| crystal | space group | system | theory | remark | surface energy σ [J/m²] | experimental value |
|---|---|---|---|---|---|---|
| orthorhombic Pt2GeSi (1 0 0) | Pmma, no. 51 | 9.8-Å-thick slab | DFT (LDA) | doubtful: it includes the strain energy of another functional's geometry | 0.87 | - |
| orthorhombic Nb3AsP2 (0 1 0) | Imm2, no. 44 | 5.1-Å-thick slab | PET-OMat-S (machine-learned potential) | - | 2.33 | - |
| hexagonal WN (10-10) | P63mc, no. 186 | 7.5-Å-thick slab | PET-OMat-S (machine-learned potential) | - | 1.20 | - |
| monoclinic ZrTi5N6 (1 0 0) | C2/m, no. 12 | 19.2-Å-thick slab | DFT-PBEsol | - | 1.77 | - |
| monoclinic BaLa2HfO6 (0 0 1) | P21/c, no. 14 | 17.4-Å-thick slab | WC | doubtful: it includes the strain energy of another functional's geometry | 1.13 | - |
| tetragonal SiO2 (1 1 0) | I-4, no. 82 | 6.2-Å-thick slab | PET-OMat-S+D3(BJ) (machine-learned potential) | - | 1.70 | SiO2 (phase not stated): mean surface energy 0.307 J/m² (silica) |
| tetragonal CoAgCu2 (1 1 0) | P4/mmm, no. 123 | 3.8-Å-thick slab | EAM (force field) | - | 1.47 | - |
| cubic NaTh3 (1 1 1) | Pm-3m, no. 221 | 5.7-Å-thick slab | r²SCAN+SOC | - | 0.85 | - |
| monoclinic ZnSnO3 (0 0 1) | C2/m, no. 12 | 15.3-Å-thick slab | DFT (r2SCAN) | doubtful: it includes the strain energy of another functional's geometry | 1.02 | - |
| tetragonal Ga3P2As (1 0 0) | I-4m2, no. 119 | 3.9-Å-thick slab | PET-OMat-S (machine-learned potential) | - | 0.52 | - |
| monoclinic MgSiO3 (1 0 0) | C2/m, no. 12 | 10.4-Å-thick slab | rigid-ion Morse (force field) | - | 1.23 | - |
| ReSTe | F-43m | (001) surface, 15.0 Å film | DFT-PBEsol | - | 0.65 | - |
| trigonal CoNiAs2 (11-20) | P-3m1, no. 164 | 7.2-Å-thick slab | DFT-PBE | - | 0.98 | - |
| cubic MnS2 (0 0 1) | Pa-3, no. 205 | 5.4-Å-thick slab | MACE-MPA-0 (machine-learned potential) | - | 0.67 | - |
| trigonal Pb2SSe (11-20) | P3m1, no. 156 | 8.4-Å-thick slab | optB88-vdW | doubtful: it includes the strain energy of another functional's geometry | 0.49 | - |
| rhombohedral Pb2CGe (11-20) | R3m, no. 160 | 8.2-Å-thick slab | DFT-PBEsol | - | 0.95 | - |